Task: estimate the r2SCAN+D3(BJ) result for a neutral Zr monovacancy in ZnZr2ScN in P4/mmm (30 atoms per supercell).
Answer: DOS near E_F (about ±0.4 eV) 0.519 states/eV per atom

Q: What does DFT (PBEsol) give for a neutral N monovacancy in Ga2NAs in R3m (28 atoms per supercell) (remark: doubtful)?
A: The DOS near E_F (about ±0.4 eV) is 0.171 states/eV per atom.

Task: estimate the DFT (PBEsol) result for a neutral Pt monovacancy (next to 8 Pt, 2 Sb and 2 Zn) in ZnPt6Sb in P4/mmm (32 atoms per supercell).
Answer: DOS near E_F (about ±0.4 eV) 0.491 states/eV per atom

Task: estimate the DFT (r2SCAN) result for a neutral Cu monovacancy in Ga8Cu4Y in C2/m (26 atoms per supercell).
Answer: DOS near E_F (about ±0.4 eV) 0.281 states/eV per atom